First-principles data

1. NaBTiO4 [I-4], Zn substituting for B, 1 in 5: RS-DDH net spin moment of the cell 1 μB, largest spin moment on one atom 0.083 μB
2. scheelite-type UGeO4, neutral germanium-on-uranium antisite, calculated in a cell of 24 atoms: PBEsol net spin moment of the cell 4 μB, largest spin moment on one atom 1.537 μB
3. Hg4Zn2Se3Te3 [Pm, #6], gold at the mercury position (site 4 of 4), 1 out of 8: PBEsol (remark: doubtful) net spin moment of the cell 0.476 μB, largest spin moment on one atom 0.072 μB
4. double perovskite Ca2FeSbO6, manganese at the iron position, 1 out of 4: r2SCAN+rVV10 (remark: not the ground state) net spin moment of the cell 19 μB, largest spin moment on one atom 4.065 μB
5. CaInCl3 [Cmcm, #63], mercury at the indium position, 1 out of 6: r2SCAN+rVV10 net spin moment of the cell 1 μB, largest spin moment on one atom 0.478 μB
6. wurtzite magnesium selenide [P63mc, #186], iridium at the magnesium position, x_Ir = 4.17%: r²SCAN net spin moment of the cell 3 μB, largest spin moment on one atom 1.731 μB
7. beta-KP2BiSe6, tin at the bismuth position, 1 out of 4: r²SCAN net spin moment of the cell 1 μB, largest spin moment on one atom 0.148 μB
8. InAl3P3As [Cm], neutral In vacancy, 48-atom cell: r²SCAN net spin moment of the cell 3 μB, largest spin moment on one atom 0.430 μB
9. TiSi3C4 [Amm2, #38], vanadium at the titanium position, 1 out of 6: PBEsol (remark: doubtful: the moment doesn't fit the electron count, so bands are partly filled on this k-mesh) net spin moment of the cell 0.657 μB, largest spin moment on one atom 0.349 μB
10. Cd2Zn3S2Te3 [Cm, #8], indium at the cadmium position (next to 4 Te), 1 out of 6: r²SCAN (remark: doubtful: the moment doesn't fit the electron count, so bands are partly filled on this k-mesh) net spin moment of the cell 0.778 μB, largest spin moment on one atom 0.156 μB
11. 3R beta-CuCNS [R3m], W substituting for Cu, 1 in 8: r²SCAN net spin moment of the cell 1 μB, largest spin moment on one atom 0.202 μB
12. Na2GeSe3 [P21/c], Br substituting for Se (site 2 of 3), 1 in 24: r²SCAN net spin moment of the cell 1 μB, largest spin moment on one atom 0.222 μB
13. CsCaHF2 [P4/mmm, #123], bismuth at the calcium position, 1 out of 6: r2SCAN+rVV10 net spin moment of the cell 1 μB, largest spin moment on one atom 0.178 μB
14. CsB3H3 [Fm-3m, #225], neutral cesium self-interstitial, calculated in a cell of 28 atoms: WC (remark: doubtful) net spin moment of the cell 0.333 μB, largest spin moment on one atom 0.004 μB
15. rhombohedral Bi2Te3 [R-3m], Ta substituting for Bi, 1 in 14: r2SCAN+rVV10 net spin moment of the cell 2 μB, largest spin moment on one atom 1.180 μB
16. HgSe [P42/mnm], Ag substituting for Hg, 1 in 16: r2SCAN+D3(BJ)-ATM (remark: doubtful) net spin moment of the cell 0.000 μB, largest spin moment on one atom 0.000 μB
17. Ta2Nb2RuCo7 [C2/m], Zn substituting for Co (site 3 of 4), 1 in 21: r²SCAN (remark: doubtful) net spin moment of the cell 35.94 μB
18. CaHfV2O8 [I-4m2, #119], neutral vanadium vacancy defect (site 1 of 2), calculated in a cell of 36 atoms: r²SCAN net spin moment of the cell 3 μB
19. BeP2 (beryllium diphosphide) [C2/c, #15], aluminum at the phosphorus position (site 1 of 5), 1 out of 16: r²SCAN net spin moment of the cell 0.074 μB, largest spin moment on one atom 0.011 μB
20. KCrS2 (potassium chromium disulfide) [R3m, #160], lead at the chromium position, 1 out of 7: MGGAC net spin moment of the cell 17.01 μB, largest spin moment on one atom 3.050 μB
21. Ca5MnP4 [Cm], neutral Ca vacancy (site 5 of 5), 30-atom cell: PBEsol (remark: not the ground state) net spin moment of the cell 13 μB, largest spin moment on one atom 3.705 μB
22. zinc-blende ZnSe, nickel at the zinc position, x_Ni = 25%: HSE06 net spin moment of the cell 1.999 μB
23. rhombohedral aluminum carbide, tungsten at the aluminum position (4-fold site), 1 out of 28: r²SCAN net spin moment of the cell 1 μB, largest spin moment on one atom 0.456 μB
24. CoPtF6 [R-3], Ga substituting for Co, 1 in 4: PBEsol net spin moment of the cell 8.071 μB, largest spin moment on one atom 2.581 μB
25. SrCu2O2 [I41/amd], Te substituting for Cu, 1 in 12: PBEsol (remark: doubtful) net spin moment of the cell 0.150 μB, largest spin moment on one atom 0.022 μB
26. Na6S2O9 [I4/mmm], neutral S vacancy, 34-atom cell: r2SCAN+rVV10 net spin moment of the cell 6 μB, largest spin moment on one atom 1.273 μB
27. Sr3WO6 (tristrontium tungstate) [R-3, #148], tantalum at the tungsten position (site 1 of 2), 1 out of 4: PBEsol net spin moment of the cell 1 μB, largest spin moment on one atom 0.079 μB
28. Ca2MnSnSe4 [P2/m, #10], neutral tin-on-selenium antisite (next to 3 Ca, 1 Mn and 2 Sn), calculated in a cell of 32 atoms: LDA net spin moment of the cell 18 μB, largest spin moment on one atom 4.263 μB
29. K3AuSe2 [R-3c], neutral Au vacancy, 24-atom cell: r²SCAN net spin moment of the cell 1 μB
30. rock-salt strontium sulfide [Fm-3m, #225], neutral strontium vacancy defect, calculated in a cell of 32 atoms: PBEsol+D3 (remark: doubtful: the moment doesn't fit the electron count, so bands are partly filled on this k-mesh) net spin moment of the cell 1.768 μB, largest spin moment on one atom 0.194 μB
31. GaAl6P4As3 [Imm2], Ge substituting for P (site 2 of 2), 1 in 8: HSE06 (remark: doubtful) net spin moment of the cell 0.500 μB, largest spin moment on one atom 0.103 μB
32. wurtz-stannite Cu2CdSiS4, cobalt at the cadmium position, 1 out of 4: r²SCAN net spin moment of the cell 3 μB, largest spin moment on one atom 2.356 μB